Simulation summary

At the ωB97M-V//r2SCAN+rVV10 level, the reaction MoO2Br* + H2 → (MoO2Br·H2)* (with its H-H bond parted) on hydroxylated m-ZrO2(-111) with 4.5 nm⁻² bridging OH, after O-H* + MoO2Br2 → O-MoO2Br* + HBr (slab cell with a surface area of 1.33 nm²) (remark: not checked against measurements) shows a barrier height measured from the adsorbed state of 1.89 eV and a ΔE‡ relative to the separated reactants of 1.69 eV. According to r2SCAN+rVV10, the reaction Ru(tmm)(CO)3 → C7H5O3Ru* + H* (by C-H scission; Ru(tmm)(CO)3 = tricarbonyl(trimethylenemethane)ruthenium) on bare copper(110) (slab cell with a surface area of 1.08 nm²) (remark: this method missed its lab check on barriers; a higher saddle may lie on the way; the adsorbed molecule has a nearly broken bond) has a barrier height measured from the adsorbed state of 1.15 eV. At the r2SCAN+rVV10 level, the reaction MoCl5 → MoCl4(Cl)* + Cl* (in which the surface's Si-Cl bond parts, with what it took from the surface in brackets) on Cl-capped silicon (100)-(2×1) surface, one Cl on each atom of the dimers (slab cell with a surface area of 1.18 nm²) (remark: this method missed its lab check on barriers) shows a barrier height measured from the adsorbed state of 0.80 eV and a ΔE‡ relative to the separated reactants of 0.41 eV. At the optB88-vdW//r2SCAN+rVV10 level, the reaction Ru(EtCp)* + H2 → RuH* + EtCpH on amorphous WO3 with 4.1 OH per nm² (a model of tungsten's native oxide), carrying the product of O-H* + Ru(EtCp)(dmpd) → O-Ru(EtCp)* + Hdmpd (1.46 nm² cell) (remark: not checked against measurements; a lower path may exist; one patch of a glass that a learned potential made; the precursor's own reaction is doubtful) shows a barrier height measured from the adsorbed state of 1.04 eV and a ΔE‡ relative to the separated reactants of 0.69 eV. At the optB88-vdW//r2SCAN+rVV10 level, the reaction C8H10N* + H2O → PhNMe2 + OH* at a full inhibitor layer of N,N-dimethylaniline (bound by PhNMe2 → C8H10N* + ½ H2; 1.9 per nm²) on bare Ru(0001) (1.57 nm² cell) (remark: r2SCAN+rVV10 missed its lab check on layers' densities and losses; a higher saddle may lie on the way) shows a barrier height measured from the adsorbed state of 1.07 eV and a ΔE‡ relative to the separated reactants of 0.65 eV. According to rev-vdW-DF2//r2SCAN+rVV10, the reaction HfCp(OMe)3 → C8H13HfO3* + H* (by C-H scission; HfCp(OMe)3 = (cyclopentadienyl)trimethoxohafnium) at a full inhibitor layer of acetic acid (bound by AcOH → C2H3O2* + ½ H2; 7.4 per nm²), less one molecule per cell, on bare W(110) (1.48 nm² cell) (remark: not checked against measurements) has a barrier height measured from the adsorbed state of 2.01 eV. At the optB88-vdW//r2SCAN+rVV10 level, the reaction acetone → C3H5O* + H* (as an enolate) on amorphous HfO2 with 6.7×10¹⁴ OH/cm² (slab cell with a surface area of 1.19 nm²) (remark: r2SCAN+rVV10 missed its lab check on barriers; one patch of a glass that a learned potential made) shows a barrier height measured from the adsorbed state of 0.85 eV and a ΔE‡ relative to the separated reactants of -0.22 eV. According to optB88-vdW//r2SCAN+rVV10, the reaction Mo(CO)6 → Mo(CO)5* + CO* at a full inhibitor layer of iodoethane (bound by EtI → C2H5* + I*; 1.7 per nm²) on bare TiN(100) (1.78 nm² cell) (remark: not checked against measurements; its electronic state is in doubt; the inhibitors move aside, over an unknown barrier) has a barrier height measured from the adsorbed state of 0.97 eV and a reaction energy with the products still adsorbed, referenced to the separated reactants of -1.17 eV.